Simulation summary

- low-density non-crystalline InGaZnO4 (mass density 5.53 g/cm³), O atom (neighbours In at 2.06 Å (which has 5 O), In at 2.10 Å (5 O), In at 2.12 Å (5 O), Zn at 2.23 Å (5 O)), undefected host, quenched structure no. 4, broadening width 1 eV, energies corrected to reproduce the experimental peak in ZnO: r2SCAN with a full core hole (remark: such values missed their lab check; a learned potential made the glass) O K-edge absorption onset at a cross section of 0.25 Mb 531.79 eV, E_centroid (O K-edge XAS, 528–548 eV) 538.37 eV, E_peak (O K-edge XAS, peak 1 of 4) 534.2 eV, O K-edge absorption peak energy (2nd of 4 peaks) 535.9 eV, photon energy at the 3rd of 4 O K-edge absorption maxima 539.9 eV, O K-edge XAS peak position (4th of 4 peaks) 542.4 eV
- amorphous Si3N4, surface groups: 4.3 NH2/nm² + 4.3 NH/nm², reaction N-H* + MoO2Cl2 → N-MoO2Cl* + HCl at a full inhibitor layer of 2,2,6,6-tetramethyl-3,5-heptanedione (enol) (bound by Hthd + NH2* → C11H19O2* + NH3; 1.7 per nm²), less one molecule per cell,, in-plane cell area 1.16 nm², pressure of the gas 10 Pa: transition-state theory on HSE06-D3(BJ)//r2SCAN+rVV10 (remark: not checked against measurements; its edge-sharing tetrahedra may be unusually reactive; one patch of a glass that a learned potential made; the reference layer relaxed to a lower form; the slab has a lower form; with estimated vibrations) Arrhenius activation energy of the reaction from the adsorbed state at 400 °C 1.07 eV, log10 k_fwd (k_fwd in s⁻¹, adsorbed reactant) at 400 °C 5.2, log10 of the backward rate constant (s⁻¹) at 400 °C 10.3, Arrhenius activation energy of the gaseous product's desorption step, 400 °C 0.39 eV, log10 of the rate coefficient for desorption of the gaseous product in s⁻¹ at 400 °C 12.2, log10 of the reaction probability at 400 °C -2.1
- H-covered Si(110), reaction GeH2(g) + H* → GeH3* (insertion in a surface bond) at a surface Si atom, in-plane supercell area 1.25 nm²: ωB97M-V//r2SCAN+rVV10 (remark: not checked against measurements) transition-state energy relative to the adsorbed state 0.29 eV, apparent barrier referenced to separated reactants -0.38 eV, ΔE‡_rev 1.56 eV
- amorphous SiO2 bearing 4.1 OH groups per square nanometer, surface O atom (bonded to H and Si, and to Mg of the adsorbate; level with the adsorbate-free surface's top heavy atom; one of 2 alike) beside intact adsorbed MgCp2, adsorbed at an areal density of 0.69/nm²: r2SCAN+rVV10 (remark: one small patch, and a learned potential made the glass; the surface is metastable, as it has a lower form; partly dissociated, with a bond stretched by over 18%) internuclear distance of the oxygen-hydrogen bond 1.01 Å, internuclear distance of the oxygen-silicon bond 1.61 Å, d(O–Mg_ads) 2.04 Å
- gas-phase dissociative ionization e⁻ + Co(CO)2(NO)(CNMe) → Co(CO)2(NO) + CNMe⁺ + 2 e⁻, CNMe: methyl isocyanide: r2SCAN-D4//ωB97X-D3(BJ) (remark: not checked against measurements) thermochemical onset at 0 K 13.06 eV
- amorphous InGaZnO_x (In/Ga/Zn molar ratio 1/3/6), O atom (bonded to 1 In and 2 Ga; 3.48 Å from the defect) at an O vacancy (charge 0; the missing O was bonded to 2 In, 1 Ga and 1 Zn; nearest metals Zn at 1.8 Å, In at 1.8 Å, Ga at 2.3 Å, In at 2.6 Å and Zn at 3.3 Å): r2SCAN (remark: such values missed their lab check; a learned potential made the glass; it may ionize in a larger cell) ¹⁷O quadrupolar coupling constant C_Q 4.36 MHz, asymmetry η_Q of the quadrupole coupling tensor 0.79
- interstitial O in a non-crystalline In-Ga-Zn mixed oxide (In:Ga:Zn = 2:1:3 by moles of metal), site that forms a peroxide in charge state 0, with one O bonded to In at 2.09 and 2.19 Å and the other to In at 2.20 Å and Zn at 2.24 Å: r2SCAN (remark: a learned potential made the glass; not checked against measurements, and a related check on crystals missed; a single hole may be bound too weakly; one site in one model) trap depth E_c − E_t (-1/0) 0.81 eV, trap depth E_c − E_t (-2/-1) 0.82 eV, trap level E_t − E_v (-1/0) 0.30 eV, trap level E_t − E_v (-2/-1) 0.29 eV
- bare Ru(0001), reaction [C5H6O2]H* + RuCpEt(CO)2 → [C5H6O2]Ru(C5H5)(CO)2* + C2H6 (RuCpEt(CO)2 = dicarbonyl(cyclopentadienyl)(ethyl)ruthenium) at a full inhibitor layer of acetylacetone (enol) (bound by Hacac → C5H7O2* + ½ H2; 2.5 per nm²), 1.57 nm² cell, gas at 10 Pa: transition-state theory on rev-vdW-DF2//r2SCAN+rVV10 (remark: not checked against measurements; an upper limit; assumes that the by-product leaves freely; the final products' energy is unknown; with estimated vibrations) log10 of the site-normalized net reaction rate in s⁻¹ at 150 °C, with competing channels neglected -18.8, log10 of the site-normalized net reaction rate in s⁻¹ at 250 °C, with competing channels neglected -15.8, log10 of the site-normalized net reaction rate in s⁻¹ at 350 °C, with competing channels neglected -13.7